First-principles data

formula & symmetry & case & functional & remark & formation energy [eV] \\
\hline
LaPd$_{12}$Y$_{3}$ & No. 123 & Pd$_{i}^{×}$, 32-site supercell, all Δμ = 0 relative to the elemental phases & mBEEF & doubtful: it includes the strain energy of another functional's geometry & 1.14 \\